Calculated properties

C15H10O2 (P-1), 2 GPa
functional: HSE06+D3(BJ)
calculated direct band gap: 2.327 eV

TaMo2PtSe8 (P2/m)
functional: r²SCAN+rVV10
mean atomic volume: 21.6 Å^3/atom

CoInCu4 (Pm)
functional: MACE-MPA-0 (machine-learned potential)
ΔE_f: 0.17 eV per atom

ZrMoGaC (P3m1)
functional: HSE06
calculated band gap: 0.00 eV

PdCo2Pt5Ni2 (P2/m), -1% [100] uniaxial strain
functional: r²SCAN
density of states within about 0.2 eV of the Fermi energy: 0.829 states/eV per atom
spin polarisation near the Fermi level: -51.61 %
maximum site-projected spin moment: 2.207 Bohr magnetons
energy relative to the unstrained structure: 1.150 meV/atom
uniaxial normal stress (compression negative): -2.741 GPa

K2Ag2TiS4 (C222), C222 order with 100% unlike pairs
functional: r²SCAN
mean atomic volume: 25.3 Å^3/atom

WMoAuAl5 (Pmm2)
functional: r²SCAN-L
mean atomic volume: 15.1 Å^3/atom

SiGe (P-6m2), under biaxial strain of -1.5% in the (10-10) plane
functional: HSE06
calculated direct band gap: 1.328 eV
energy relative to the unstrained structure: 6.480 meV/atom
⟨σ_∥⟩ (tension positive): -3.184 GPa

Sn2CuO3 (P21/m)
functional: r²SCAN+rVV10
average of the 4 shortest interatomic distances from the Cu site: 1.950 Å

W4C3 (R-3m)
functional: HSE12+SOC
mean atomic volume: 11.2 Å^3/atom

Pd2AgCu2In (P-6m2)
functional: AM05
density of states within about 0.2 eV of the Fermi energy: 0.356 states/eV per atom

ScIn2Te4 (R-3m)
functional: optB88-vdW
remark: doubtful: it includes the strain energy of another functional's geometry
ΔE_f: -0.60 eV per atom

Pb2MgZnTe4 (Pm)
functional: PBEsol
ΔE_f: -0.35 eV per atom

BaSrNH (Cm), under biaxial strain of +1% in the (010) plane
functional: r²SCAN
longest N–neighbour distance in the first coordination sphere: 2.797 Å
(010) out-of-plane strain: -0.494 %

WCu6Al5 (Cmmm)
functional: LDA
remark: doubtful: it includes the strain energy of another functional's geometry
ΔE_f: -0.09 eV per atom

WCo4Pt (F-43m)
functional: MACE-MPA-0 (machine-learned potential)
G_H: 111.3 GPa
Young's modulus E in the Hill approximation: 292.9 GPa
elastic constant C11: 401.3 GPa
elastic constant C12: 198.0 GPa
elastic constant C44: 118.2 GPa
Poisson's ratio (Voigt–Reuss–Hill average): 0.316

MnV2S2Se2 (C2/m), spin-parallel state
functional: WC
density of states within about 0.4 eV of the Fermi energy: 0.665 states/eV per atom
spin polarisation near the Fermi level: 4.96 %
maximum site-projected spin moment: 3.826 Bohr magnetons

C10H12Br2CuN4O2 (P-1), 1 GPa
functional: PET-OMat-S+D3(BJ) (machine-learned potential)
min. optical phonon freq. at Γ (imag. as negative): 48.94 cm⁻¹

vanadium(II) sulfide (VS) (Pnma), uniaxially strained by +1.6% along [100], zero transverse strain
functional: PBEsol
calculated band gap: 0.00 eV

Cr2NbWN4 (P3m1)
functional: WC
density of states within about 0.2 eV of the Fermi energy: 0.419 states/eV per atom

Sc2InN (R-3m), +1% [0001] uniaxial strain
functional: SevenNet-0 (machine-learned potential)
energy relative to the unstrained structure: 0.736 meV/atom
uniaxial normal stress (compression negative): 1.345 GPa

In2Al5P3As4 (R3m)
functional: LDA
remark: doubtful: it includes the strain energy of another functional's geometry
ΔE_f: -0.42 eV per atom

CdMg3Se4 (I-42m)
functional: HSE06
calculated band gap: 3.04 eV

C28H14O6 (P21/c), 4 GPa
functional: HSE06+D3(BJ)
calculated band gap: 1.00 eV